DFT results

rock-salt titanium mononitride (space group Fm-3m) / DFT-PBEsol / ΔE_f -1.93 eV per atom [measured: formation enthalpy -332.2 kJ/mol, or -1.722 eV/atom (rock-salt, 298 K)]
ZrTiSiGe (space group P21), 2 + 2 superlattice / PET-OMat-S (machine-learned potential) / bulk modulus 133 GPa
orthorhombic TaVNb2As2P2 (space group Pmn2_1), 2/2 SL / DFT-PBEsol / average distance between V and its 6 nearest neighbours 2.467 Å
rhombohedral TaNbVC2 (space group R3m) / DFT-PBEsol / average DOS within approximately ±0.4 eV of the Fermi level 0.417 states/eV per atom